Simulation summary

Calculations on Sc<sub>4</sub>N<sub>3</sub>Br [P3m1, #156] with r²SCAN yield a crystallographic density D<sub>x</sub> of 4.59 g cm⁻³, an atomisation energy per atom of 5.85 eV per atom and an electronic DOS g(E<sub>F</sub>) of 0.28 per eV per atom. Calculations on BeZrN<sub>2</sub> [P3m1, #156] with r²SCAN yield a crystallographic density D<sub>x</sub> of 5.00 g cm⁻³ and an atomisation energy per atom of 6.14 eV per atom. Calculations on La<sub>5</sub>YIr<sub>3</sub> [Cm, #8] with r²SCAN yield a crystallographic density D<sub>x</sub> of 7.86 g cm⁻³, a formation energy with respect to competing phases of 28 meV per atom, an atomisation energy per atom of 5.68 eV per atom and an electronic DOS g(E<sub>F</sub>) of 0.98 per eV per atom. Calculations on BaCaSmAgO5 [Pmc21] with r²SCAN yield a crystallographic density D<sub>x</sub> of 6.54 g cm⁻³ and a formation energy with respect to competing phases of 14 meV per atom. Calculations on Cs2Al4SiP6 [P-4m2] with r²SCAN yield a crystallographic density D<sub>x</sub> of 3.11 g cm⁻³, a formation energy with respect to competing phases of 172 meV per atom and an atomisation energy per atom of 3.66 eV per atom. With r2SCAN+rVV10, we obtain for Sn<sub>2</sub>Ge<sub>7</sub>Si<sub>6</sub> [C222<sub>1</sub>, #20] a crystallographic density D<sub>x</sub> of 4.37 g cm⁻³ and an atomisation energy per atom of 4.23 eV per atom. With r²SCAN, we obtain for LiRh<sub>2</sub>O<sub>4</sub> [P2<sub>1</sub>/c, #14] a crystallographic density D<sub>x</sub> of 6.39 g cm⁻³, a formation energy with respect to competing phases of -12 meV per atom and an atomisation energy per atom of 4.64 eV per atom. Calculations on SrNbO<sub>3</sub> [Cmcm, #63] with r²SCAN yield a crystallographic density D<sub>x</sub> of 5.73 g cm⁻³, a formation energy with respect to competing phases of 26 meV per atom, an atomisation energy per atom of 6.42 eV per atom and an electronic DOS g(E<sub>F</sub>) of 0.22 per eV per atom. With PBEsol, we obtain for Sr<sub>16</sub>AuZr<sub>7</sub>O<sub>32</sub> [P-1, #2] a crystallographic density D<sub>x</sub> of 5.40 g cm⁻³ and a formation energy with respect to competing phases of 37 meV per atom. With r2SCAN+rVV10, we obtain for Pb2InTe2Br [Cmcm] a crystallographic density D<sub>x</sub> of 7.31 g cm⁻³, a formation energy with respect to competing phases of 53 meV per atom and an atomisation energy per atom of 3.09 eV per atom. Calculations on NbCu2Hg2 [I4/mmm] with r²SCAN yield a crystallographic density D<sub>x</sub> of 12.12 g cm⁻³, a formation energy with respect to competing phases of 172 meV per atom, an atomisation energy per atom of 2.87 eV per atom and an electronic DOS g(E<sub>F</sub>) of 0.56 per eV per atom. Calculations on zinc blende MgSe [F-43m, #216] with r2SCAN+rVV10 yield a crystallographic density D<sub>x</sub> of 3.29 g cm⁻³ and an atomisation energy per atom of 3.71 eV per atom. In experiments on MgSe (phase not stated), the cohesive energy is 662 kJ/mol (heats of formation). In experiments on MgSe (rock salt, Fm-3m), the density is 4.21 g/cm³.